| Crystal | Space group | System | Method | Remark | Surface energy [J/m2] |
|---|---|---|---|---|---|
| GaMoF6(01-12) | R-3 | - | r2SCAN+U | - | 0.8 |
| Zr2Ir(111) | I4/mcm | - | r²SCAN | - | 2.1 |
| Cu2CdGeTe3S | Cm | (021) surface | r2SCAN+rVV10 | may be polar | 0.5 |
| Fe8Co2Ga(112) | C2/m | - | r²SCAN | - | 2.4 |
| Cu2SiSe3(01-12) | P31 | - | r2SCAN+D4 | may be polar | 0.6 |
| Ti3CuO(131) | Cmcm | - | r²SCAN | - | 2.1 |
| CoTi3S6 | R-3 | (11-23) surface | r²SCAN | - | 0.5 |
| Ge3Te2Se(10-10) | P-3m1 | - | r2SCAN+rVV10 | - | 0.4 |
| YPd2In(11-21) | P63/mmc | - | r²SCAN | - | 1.3 |
| Cr3GaC2 | P63/mmc | (10-10) surface | r²SCAN | - | 1.6 |
| Mo3Os2C | P4132 | (111) surface | r²SCAN | - | 3.1 |
| RbCuBr2(130) | Cmcm | - | r2SCAN+rVV10 | - | 0.2 |
| AlTa3O9(102) | Pmc21 | - | r²SCAN | perhaps lowered by a distortion | 0.9 |
| LiSrCu | Pnma | (101) surface | r²SCAN | - | 0.6 |
| PoO2 (polonium dioxide) | Fm-3m | (100) face | r²SCAN | perhaps lowered by a distortion | 0.7 |
| Ag2MnGeS4 | I-4 | (101) surface | r²SCAN | may be polar | 0.5 |
| Ag6(TeO6)(O2) | R-3 | (01-12) surface | r²SCAN | - | 0.5 |
| BaZnSbF(101) | P4/nmm | - | r²SCAN | - | 0.5 |
| YCu2Sb2 | Cmcm | (170) surface | r2SCAN+rVV10 | - | 1.0 |
| Ca2GeS4(121) | Pnma | - | r2SCAN+rVV10 | - | 0.7 |
| In3Te2(01-18) | R-3m | - | r²SCAN | - | 0.2 |
| In3SbTe3 | Cm | (201) surface | r2SCAN+rVV10 | - | 0.4 |
| Y2Ni2In(211) | P4/mbm | without spin polarization | r²SCAN | - | 1.2 |
| Rb3Mn2Cl7(112) | I4/mmm | - | r2SCAN+U+rVV10 | - | 0.4 |
| La4Te3S | R-3m | (01-18) surface | r2SCAN+rVV10 | - | 0.6 |
| Cd2Sn2SbAs3(100) | C2 | - | r2SCAN+rVV10 | - | 0.7 |
| gamma-S3O9 | Pna21 | (210) surface | r2SCAN+rVV10 | - | 0.1 |
| Sr2Al6O11(031) | Pnnm | - | r²SCAN | may be polar | 1.9 |
| V3InN(111) | Pm-3m | - | r²SCAN | - | 1.9 |
| RbScMo2O8(10-12) | P-3m1 | - | r2SCAN+rVV10 | - | 0.4 |
| Ca3Cu4Zn4(411) | I-43m | - | r²SCAN | - | 1.1 |
| MnAu2GeS4 | I-4 | (121) surface | r²SCAN | perhaps lowered by a distortion | 0.2 |